Calculated properties

DFT (PBE) run on TiTaAl2 (Pmmm) finished: electronic density of states near the Fermi level (within about 0.2 eV) = 0.650 states/eV per atom, average Fermi velocity = 4.087 10⁵ m/s, polycrystalline shear modulus in the Voigt-Reuss-Hill approximation = 69.11 GPa, VRH Young's modulus = 177.5 GPa, Poisson's ratio (Voigt–Reuss–Hill average) = 0.284, longitudinal wave velocity of the polycrystalline aggregate = 5.681 km s⁻¹
DFT (PBE) run on Cs2AuBiI6 (P4/mmm), using the Cs2AuInI6 cell parameters (remark: doubtful) finished: electronic density of states near the Fermi level (within about 0.2 eV) = 0.164 states/eV per atom
DFT (PBEsol) run on FeCrO4, 2D sheet, uniaxial strain of -3% in the sheet plane, transverse to the shortest primitive vector finished: electronic density of states near the Fermi level (within about 0.2 eV) = 1.101 states/eV per atom, spin polarisation in the vicinity of the Fermi level = -22.48 %, highest spin moment of any atom = 1.912 Bohr magnetons, elastic strain energy = 6.716 meV atom⁻¹, uniaxial stress as force per unit width (positive for tension) = -2.940 N/m
r2SCAN meta-GGA run on ScBSe3 (I-4m2), +3% equibiaxial strain in (001) (remark: doubtful) finished: electronic density of states near the Fermi level (within about 0.2 eV) = 0.147 states/eV per atom
SCAN run on HfPd (Pm-3m) finished: electronic density of states near the Fermi level (within about 0.2 eV) = 0.787 states/eV per atom, average Fermi velocity = 5.992 10⁵ m/s
optB86b-vdW run on MnFeP2Se6, sheet finished: electronic density of states near the Fermi level (within about 0.2 eV) = 0.720 states/eV per atom, spin polarisation in the vicinity of the Fermi level = 3.95 %, highest spin moment of any atom = 3.842 Bohr magnetons
DFT-LDA run on Ag3Ga (Pm-3m) finished: electronic density of states near the Fermi level (within about 0.2 eV) = 0.300 states/eV per atom, average Fermi velocity = 11.63 10⁵ m/s
DFT (PBEsol) run on TiBiFe2O6 (R3), +2.4% strain along the [1-100] axis, no transverse cell relaxation (remark: not the ground state) finished: electronic density of states near the Fermi level (within about 0.2 eV) = 0.578 states/eV per atom, spin polarisation in the vicinity of the Fermi level = -99.92 %, highest spin moment of any atom = 3.489 Bohr magnetons, elastic strain energy = 5.162 meV atom⁻¹, uniaxial normal stress (compression negative) = 5.898 GPa